First-principles data

Calculations on orthorhombic W11Ru in Immm, #71 with r²SCAN yield a density of 18.59 g/cm³, a mean nearest-neighbour distance of 2.728 Å, a lattice parameter a of 4.469 Å, a unit-cell parameter b of 6.335 Å, a lattice parameter c of 13.39 Å and a mean first-shell distance at the W site of 2.860 Å. With r²SCAN, we obtain for trigonal Ru4PtNi in P3m1, #156 a density of 13.58 g/cm³, a mean nearest-neighbour distance of 2.584 Å, a lattice parameter a of 2.698 Å, a lattice parameter c of 12.76 Å and a mean distance between the platinum site and the 12 closest atoms of 2.729 Å. Calculations on orthorhombic Ta6CAs5 in Amm2, #38 with r²SCAN yield a density of 11.79 g/cm³, a mean nearest-neighbour distance of 2.356 Å, a lattice parameter a of 6.828 Å, a unit-cell parameter b of 8.481 Å, a lattice parameter c of 7.161 Å and a mean distance between the arsenic site and the 5 closest atoms of 2.619 Å. Calculations on hexagonal hafnium disilicide (HfSi2) in P6_222, #180 with r²SCAN yield a density of 8.116 g/cm³, a mean nearest-neighbour distance of 2.669 Å, a lattice parameter a of 4.932 Å, a lattice parameter c of 6.836 Å and a mean distance between the hafnium site and the 10 closest atoms of 2.791 Å. Measurements on HfSi2 (orthorhombic, Cmcm) find a density of 8.03 g/cm³ (theoretical (X-ray) density). With r²SCAN, we obtain for rhombohedral Ni7Co in R-3m, #166 a density of 9.151 g/cm³, a mean nearest-neighbour distance of 2.394 Å, a lattice parameter a of 3.922 Å, a lattice parameter c of 19.20 Å and a mean distance between the nickel site and the 8 closest atoms of 2.401 Å. With GGA-PBEsol, we obtain for trigonal CrVMoN3 in P3m1, #156 (remark: doubtful) a density of 7.475 g/cm³, a mean nearest-neighbour distance of 2.040 Å, a lattice parameter a of 2.911 Å, a lattice parameter c of 7.290 Å and a mean distance between the molybdenum site and the 6 closest atoms of 2.159 Å. With r²SCAN, we obtain for tetragonal dizirconium silicide (Zr2Si) in I4/mmm, #139 a density of 5.976 g/cm³, a mean nearest-neighbour distance of 2.771 Å, a lattice parameter a of 3.912 Å, a lattice parameter c of 15.29 Å and a minimum pair distance r_min around Zr sites of 2.766 Å. As measured, Zr2Si (Al2Cu type, I4/mcm) has a density of 6.04 g/cm³. Calculations on trigonal BaZrV2O8 in P-3m1, #164 with r²SCAN yield a density of 3.791 g/cm³, a mean nearest-neighbour distance of 1.826 Å, a lattice parameter a of 5.632 Å, a lattice parameter c of 7.312 Å and a mean distance between the zirconium site and the 6 closest atoms of 2.078 Å. With GGA-PBEsol, we obtain for trigonal Ir7Pd2 in P-31m, #162 a density of 20.34 g/cm³, a mean nearest-neighbour distance of 2.682 Å, a lattice parameter a of 4.703 Å, a lattice parameter c of 6.640 Å and a mean distance between the palladium site and the 12 closest atoms of 2.725 Å. With r²SCAN, we obtain for LaPd2 in Fd-3m (remark: doubtful: two programs disagree under PBEsol) a density of 9.721 g/cm³, a mean nearest-neighbour distance of 2.929 Å, a lattice parameter a of 7.833 Å and a mean distance between the lanthanum site and the 16 closest atoms of 3.284 Å. With r²SCAN, we obtain for In4AlP3As2 in Imm2 a density of 4.738 g/cm³, a mean nearest-neighbour distance of 2.502 Å, a lattice parameter a of 4.162 Å, a unit-cell parameter b of 20.89 Å, a lattice parameter c of 5.876 Å and a mean distance between the indium site and the 4 closest atoms of 2.591 Å. Calculations on trigonal WSnPtS6 in P3m1, #156 with r2SCAN+rVV10 yield a density of 6.333 g/cm³, a mean nearest-neighbour distance of 2.455 Å, a lattice parameter a of 3.494 Å, a lattice parameter c of 17.11 Å and a mean distance between the tungsten site and the 6 closest atoms of 2.461 Å.